r2SCAN+rVV10 run on Cd5MgAs4 (Pmmn) finished: phonon MFP at 50% of cumulative κL at 300 K from the Boltzmann transport equation with r2SCAN = 5.4 nm, 4ph scattering rate Γ_4ph normalised by the total rate for heat-carrying modes at 300 K (BTE with r2SCAN force constants) = 26.5 %
r²SCAN run on HfNiSi (Pnma) finished: phonon MFP at 50% of cumulative κL at 300 K from the Boltzmann transport equation with r2SCAN = 83.6 nm, 4ph scattering rate Γ_4ph normalised by the total rate for heat-carrying modes at 300 K (BTE with r2SCAN force constants) = 3.9 %
r²SCAN run on monoclinic tungsten(IV) oxide finished: phonon MFP at 50% of cumulative κL at 300 K from the Boltzmann transport equation with r2SCAN = 155.2 nm, 4ph scattering rate Γ_4ph normalised by the total rate for heat-carrying modes at 300 K (BTE with r2SCAN force constants) = 1.8 %
r²SCAN run on Ba2SiSb4 (P-1) finished: phonon MFP at 50% of cumulative κL at 300 K from the Boltzmann transport equation with r2SCAN = 21.3 nm, 4ph scattering rate Γ_4ph normalised by the total rate for heat-carrying modes at 300 K (BTE with r2SCAN force constants) = 8.2 %
r2SCAN+rVV10 run on SnGe2Te3 (P3m1) finished: phonon MFP at 50% of cumulative κL at 300 K from the Boltzmann transport equation with r2SCAN = 9.8 nm, 4ph scattering rate Γ_4ph normalised by the total rate for heat-carrying modes at 300 K (BTE with r2SCAN force constants) = 18.0 %
r2SCAN+rVV10 run on PtNiS2Br2 (P-3m1) finished: phonon MFP at 50% of cumulative κL at 300 K from the Boltzmann transport equation with r2SCAN = 117.3 nm, 4ph scattering rate Γ_4ph normalised by the total rate for heat-carrying modes at 300 K (BTE with r2SCAN force constants) = 6.9 %
r²SCAN run on Mo3Ga4Mn2BeMgO16 (P6_3mc) finished: phonon MFP at 50% of cumulative κL at 300 K from the Boltzmann transport equation with r2SCAN = 54.1 nm, 4ph scattering rate Γ_4ph normalised by the total rate for heat-carrying modes at 300 K (BTE with r2SCAN force constants) = 5.2 %
r²SCAN run on CuZn2Au3Si2Te8 (P-4) finished: phonon MFP at 50% of cumulative κL at 300 K from the Boltzmann transport equation with r2SCAN = 4.1 nm, isotopically pure average lattice thermal conductivity at 300 K (r2SCAN, BTE) = 0.36 W/mK, 4ph scattering rate Γ_4ph normalised by the total rate for heat-carrying modes at 300 K (BTE with r2SCAN force constants) = 24.5 %
r²SCAN run on IrY6O12 (R-3) finished: phonon MFP at 50% of cumulative κL at 300 K from the Boltzmann transport equation with r2SCAN = 45.7 nm, 4ph scattering rate Γ_4ph normalised by the total rate for heat-carrying modes at 300 K (BTE with r2SCAN force constants) = 6.8 %, κ_lat/α_linear (r2SCAN, 300 K) = 0.68 MW/m
r²SCAN run on NiBiPb6TlSi6O21 (R32) finished: phonon MFP at 50% of cumulative κL at 300 K from the Boltzmann transport equation with r2SCAN = 14.1 nm, 4ph scattering rate Γ_4ph normalised by the total rate for heat-carrying modes at 300 K (BTE with r2SCAN force constants) = 16.0 %
r²SCAN run on YGdH2O2 (Pmc2_1) finished: phonon MFP at 50% of cumulative κL at 300 K from the Boltzmann transport equation with r2SCAN = 124.7 nm, 4ph scattering rate Γ_4ph normalised by the total rate for heat-carrying modes at 300 K (BTE with r2SCAN force constants) = 3.3 %
r²SCAN run on WErB4 (Pbam) finished: phonon MFP at 50% of cumulative κL at 300 K from the Boltzmann transport equation with r2SCAN = 283.6 nm, 4ph scattering rate Γ_4ph normalised by the total rate for heat-carrying modes at 300 K (BTE with r2SCAN force constants) = 2.5 %